Calculated properties

ωB97M-V without VV10//ωB97X-D3(BJ) gives gaseous MoCl4(OEt) (name: tetrachloro(ethoxo)molybdenum) (remark: not checked against measurements) a mean static electronic polarizability of 20.3 Å³.

ωB97M-V without VV10//ωB97X-D3(BJ) gives gaseous FeH2(CO) (name: carbonyldihydridoiron) (remark: not checked against measurements; a ground state's spin is unsure) a mean static electronic polarizability of 7.64 Å³.

ωB97M-V without VV10//ωB97X-D3(BJ) predicts that gaseous B(vinyl)Cl2 (name: dichloro(vinyl)borane) (remark: not checked against measurements) has a mean static electronic polarizability of 10.1 Å³.

ωB97M-V without VV10//ωB97X-D3(BJ) predicts that gaseous C2F3 (name: trifluorovinyl radical) (remark: not checked against measurements) has a mean static electronic polarizability of 4.20 Å³.

ωB97M-V without VV10//ωB97X-D3(BJ) predicts that gaseous GaCl2I (name: dichloroiodogallium) (remark: not checked against measurements) has a mean static electronic polarizability of 13.4 Å³.

ωB97M-V without VV10//ωB97X-D3(BJ) predicts that gaseous ZnHPh (name: hydrido(phenyl)zinc) (remark: not checked against measurements) has a mean static electronic polarizability of 14.3 Å³.

ωB97M-V without VV10//ωB97X-D3(BJ) gives gaseous SiCpMe (name: (cyclopentadienyl)(methyl)silicon) (remark: not checked against measurements) a mean static electronic polarizability of 15.3 Å³.

ωB97M-V without VV10//ωB97X-D3(BJ) predicts that gaseous RuMeF2 (name: difluoro(methyl)ruthenium) (remark: not checked against measurements) has a mean static electronic polarizability of 7.38 Å³.

ωB97M-V without VV10//ωB97X-D3(BJ) predicts that gaseous ZrClBr2 (name: dibromochlorozirconium) (remark: not checked against measurements) has a mean static electronic polarizability of 15.0 Å³.

ωB97M-V without VV10//ωB97X-D3(BJ) gives gaseous InMeI2 (name: diiodo(methyl)indium) (remark: not checked against measurements) a mean static electronic polarizability of 18.4 Å³.

ωB97M-V without VV10//ωB97X-D3(BJ) gives gaseous GeMe2 (name: dimethylgermanium) (remark: not checked against measurements; a structure keeps a stray imaginary mode) a mean static electronic polarizability of 9.48 Å³.

ωB97M-V without VV10//ωB97X-D3(BJ) gives gaseous GaMe(OH2) (name: aqua(methyl)gallium) (remark: not checked against measurements) a mean static electronic polarizability of 9.95 Å³.

ωB97M-V without VV10//ωB97X-D3(BJ) gives gaseous SnCl4(NHMe2) (name: tetrachloro(dimethylamine)tin) (remark: not checked against measurements) a mean static electronic polarizability of 19.1 Å³.

ωB97M-V without VV10//ωB97X-D3(BJ) gives gaseous AuBr2 (name: gold dibromide) (remark: not checked against measurements) a mean static electronic polarizability of 21.7 Å³.

ωB97M-V without VV10//ωB97X-D3(BJ) gives gaseous [InI3]2 (name: indium triiodide dimer) (remark: not checked against measurements) a mean static electronic polarizability of 42.2 Å³.

ωB97M-V without VV10//ωB97X-D3(BJ) predicts that gaseous InMe2(NC4H8) (name: dimethyl(pyrrolidino)indium) (remark: not checked against measurements) has a mean static electronic polarizability of 17.9 Å³.

ωB97M-V without VV10//ωB97X-D3(BJ) predicts that gaseous SbCl3(PH3) (name: trichloro(phosphine)antimony) (remark: not checked against measurements) has a mean static electronic polarizability of 17.5 Å³.

ωB97M-V without VV10//ωB97X-D3(BJ) predicts that gaseous W(CO)(N2) (name: carbonyl(dinitrogen)tungsten) (remark: not checked against measurements; a ground state's spin is unsure) has a mean static electronic polarizability of 16.4 Å³.

ωB97M-V without VV10//ωB97X-D3(BJ) gives gaseous HfCl3Br (name: bromotrichlorohafnium) (remark: not checked against measurements) a mean static electronic polarizability of 15.0 Å³.

ωB97M-V without VV10//ωB97X-D3(BJ) gives gaseous Ir(PMe3) (name: (trimethylphosphine)iridium) (remark: not checked against measurements) a mean static electronic polarizability of 17.6 Å³.

ωB97M-V without VV10//ωB97X-D3(BJ) predicts that gaseous Mo(CO)(CNMe) (name: carbonyl(methyl isocyanide)molybdenum) (remark: not checked against measurements; a ground state's spin is unsure) has a mean static electronic polarizability of 16.6 Å³.

ωB97M-V without VV10//ωB97X-D3(BJ) gives gaseous MoF5Cl (name: chloropentafluoromolybdenum) (remark: not checked against measurements) a mean static electronic polarizability of 9.61 Å³.

ωB97M-V without VV10//ωB97X-D3(BJ) predicts that gaseous BHBr (name: bromohydridoboron) (remark: not checked against measurements) has a mean static electronic polarizability of 5.89 Å³.

ωB97M-V without VV10//ωB97X-D3(BJ) gives gaseous Zr(NH2)(NMe2)2 (name: amidobis(dimethylamido)zirconium) (remark: not checked against measurements) a mean static electronic polarizability of 20.8 Å³.

ωB97M-V without VV10//ωB97X-D3(BJ) gives gaseous SiPh(OMe)2 (name: dimethoxo(phenyl)silicon) (remark: not checked against measurements) a mean static electronic polarizability of 20.4 Å³.

ωB97M-V without VV10//ωB97X-D3(BJ) gives gaseous AlF3(NHMe2) (name: (dimethylamine)trifluoroaluminium) (remark: not checked against measurements) a mean static electronic polarizability of 8.20 Å³.

ωB97M-V without VV10//ωB97X-D3(BJ) gives gaseous RhCp(N2) (name: (cyclopentadienyl)(dinitrogen)rhodium) (remark: not checked against measurements; a ground state's spin is unsure) a mean static electronic polarizability of 16.3 Å³.

ωB97M-V without VV10//ωB97X-D3(BJ) gives gaseous GeF2Br2 (name: dibromodifluorogermane) (remark: not checked against measurements) a mean static electronic polarizability of 10.5 Å³.

ωB97M-V without VV10//ωB97X-D3(BJ) predicts that gaseous SeMeCl (name: chloro(methyl)selenium) (remark: not checked against measurements) has a mean static electronic polarizability of 8.47 Å³.

ωB97M-V without VV10//ωB97X-D3(BJ) predicts that gaseous Fe(allyl)2 (name: bis(allyl)iron) (remark: not checked against measurements) has a mean static electronic polarizability of 15.2 Å³.

ωB97M-V without VV10//ωB97X-D3(BJ) predicts that gaseous AuCl(CNMe) (name: chloro(methyl isocyanide)gold) (remark: not checked against measurements) has a mean static electronic polarizability of 12.2 Å³.

ωB97M-V without VV10//ωB97X-D3(BJ) predicts that gaseous MoO2(NEt2) (name: (diethylamido)dioxomolybdenum) (remark: not checked against measurements) has a mean static electronic polarizability of 15.7 Å³.